Computed values

Formula, Space group, Case, Method, Remark, Result, expt.
wurtzite ZnO, P63mc, +1.6% biaxial strain in the (10-10) plane, LDA, -, calculated minimum vertical band gap 0.728 eV, "unstrained ZnO (wurtzite, P63mc): band gap = 3.2 eV"
SnGeO4, "Cmmm, No. 65", +1.5% equibiaxial strain in (001), GGA-PBEsol, -, V/N 11 Å³ per atom, -
NaAgTiF6, "P312, No. 149", -, BEEF-vdW, without LO-TO splitting, maximum zone-center phonon frequency (no LO-TO splitting) 547 cm⁻¹, -
BeGaB, "F-43m, No. 216", -, AM05, -, calculated bandgap energy 0.0 eV, -
Ba2Ag2O3, C2/m, -, r2SCAN+D4, -, mean electronic dielectric constant ε_∞ 4.244; long-wavelength refractive index n_∞ averaged over polarisation directions 2.060, -
CaGaAlSe2S2, "P2_1, No. 4", -, r²SCAN, -, static dielectric constant κ 9, -
NiPt2Au9, "C2/m, No. 12", -, PET-OMat-S (machine-learned potential), -, lowest Γ-point phonon frequency excluding acoustic modes (imaginary reported as negative) 33.85 cm⁻¹, -
AuLaO2, "R-3m, No. 166", keeping the AgLaO2 lattice, r²SCAN, without LO-TO splitting, maximum zone-center phonon frequency (no LO-TO splitting) 611 cm⁻¹, -